{"compound": "Co-Pt-Ni compound CoPt3Ni3", "system": "thin (010)-oriented layer, ~7 Å thick, indexed on the ordered crystal's axes, outermost Pt replaced by Pd", "method": "PBEsol", "total magnetic moment per atom [μB/atom]": 0.72}
{"compound": "Fe-Co compound Fe4Co3", "system": "thin (001)-oriented layer, ~10 Å slab cut parallel to {100} of the cubic parent structure, with Mn occupying the outermost Fe sites", "method": "MS-B86bl", "total magnetic moment per atom [μB/atom]": 2.70}
{"compound": "Mg-Mn compound Mg13Mn", "space_group": "C2/m, #12", "method": "HSE06", "remark": "not the ground state", "total magnetic moment per atom [μB/atom]": 0.28}
{"compound": "Nb-V-Mn compound Nb4VMn5", "space_group": "P4/mmm, #123", "system": "(110) surface, 8.5 Å thick", "method": "vdW-DF2", "remark": "doubtful", "total magnetic moment per atom [μB/atom]": 0.27}
{"compound": "Nb-Fe-Ga compound NbFe3Ga2", "space_group": "P-3m1, #164", "method": "r2SCAN", "total magnetic moment per atom [μB/atom]": 1.02}
{"compound": "molybdenum aluminum sulfide Mo4AlS8", "space_group": "I-4m2, #119", "system": "(001) surface, 9.7 Å thick", "method": "HISS", "total magnetic moment per atom [μB/atom]": 0.08}
{"compound": "Co-Pd-Ni compound CoPd2Ni5", "space_group": "Immm, #71", "system": "(001) surface, 15.0 Å thick", "method": "PBEsol", "total magnetic moment per atom [μB/atom]": 0.70}
{"compound": "Rh-Co-Ga compound RhCo4Ga5", "space_group": "P4/mmm, #123", "system": "(110) surface, 6.1 Å thick", "method": "PBEsol", "remark": "doubtful", "total magnetic moment per atom [μB/atom]": 0.12}
{"compound": "Co-Ni-Pt-Cu compound Co2NiPtCu6", "space_group": "Pm, #6", "method": "LDA", "total magnetic moment per atom [μB/atom]": 0.30}
{"compound": "Cs2RhF4Cl2", "space_group": "I4/mmm", "system": "(100) surface, 3.5 Å film", "method": "r2SCAN", "total magnetic moment per atom [μB/atom]": 0.11}
{"compound": "Mo-Co-Ni compound Mo2CoNi", "space_group": "I4/mmm, #139", "system": "(100) surface, 7.4 Å thick", "method": "LDA", "total magnetic moment per atom [μB/atom]": 0.06}
{"compound": "NpBr3", "space_group": "P63/m", "system": "(0001) surface, 8.7 Å film", "method": "PBEsol", "total magnetic moment per atom [μB/atom]": 1.00}
{"compound": "RbTlLiMnH6", "space_group": "P3m1, #156", "method": "HSE06", "total magnetic moment per atom [μB/atom]": 0.20}
{"compound": "calcium manganese iron silicide CaMnFeSi2", "space_group": "I-4m2, #119", "method": "PBEsol", "total magnetic moment per atom [μB/atom]": 0.58}
{"compound": "Mo-Ni-Zn compound MoNi2Zn", "system": "thin (110)-oriented layer, thickness of about 7 Å, with substitution of the outermost Mo by Cr", "method": "PBEsol", "total magnetic moment per atom [μB/atom]": 0.32}
{"compound": "Mo-Co compound MoCo3", "space_group": "Pmmn, #59", "system": "(100) surface, 4.0 Å thick", "method": "optPBE-vdW", "total magnetic moment per atom [μB/atom]": 0.63}
{"compound": "rubidium nickel chloride Rb2NiCl5", "space_group": "I4mm, #107", "system": "(100) surface, 17.6 Å thick", "method": "HSE06", "total magnetic moment per atom [μB/atom]": 0.12}
{"compound": "Mn3FeSn2F12", "space_group": "C2", "method": "HSE06", "total magnetic moment per atom [μB/atom]": 1.06}
{"compound": "ScCoFeGe2", "space_group": "I-4m2", "system": "(100) surface, 3.9 Å film", "method": "LDA", "total magnetic moment per atom [μB/atom]": 0.38}
{"compound": "scandium iron silicide ScFe4Si2", "space_group": "P42/mnm, #136", "system": "(001) surface, 3.7 Å thick", "method": "r2SCAN", "total magnetic moment per atom [μB/atom]": 1.49}
{"compound": "cesium manganese bismuth chloride CsMnBiCl6", "space_group": "P312, #149", "system": "(11-20) surface, 10.2 Å thick", "method": "HSE06", "total magnetic moment per atom [μB/atom]": 0.56}
{"compound": "CrSeBr", "space_group": "Pmmn", "system": "sheet, 1 layer", "method": "r2SCAN+rVV10", "total magnetic moment per atom [μB/atom]": 1.00}
{"compound": "VCo4Ga3", "space_group": "I4/mmm", "method": "PBEsol", "total magnetic moment per atom [μB/atom]": 0.28}
{"compound": "Mn-Au compound MnAu3", "space_group": "P63/mmc, #194", "system": "(0001) surface, 9.4 Å thick", "method": "r2SCAN", "remark": "not the ground state", "total magnetic moment per atom [μB/atom]": 1.17}